Computed values

With DFT-r2SCAN, we obtain for Y₂Zr₂N₃ (C2/m, #12) an ε2 at 0.5 eV excluding the intraband (Drude) term of 45, an ε2 at 0.75 eV excluding the intraband (Drude) term of 33, an ε2 at 1 eV excluding the intraband (Drude) term of 23, an ε2 at 1.25 eV excluding the intraband (Drude) term of 21, an ε2 at 1.5 eV excluding the intraband (Drude) term of 15 and an ε2 at 2 eV excluding the intraband (Drude) term of 9.5.
Calculations on Zr₄IrPd₃ (Pm, #6) with DFT-r2SCAN yield an ε2 at 3 eV excluding the intraband (Drude) term of 15 and an ε2 at 5 eV excluding the intraband (Drude) term of 11.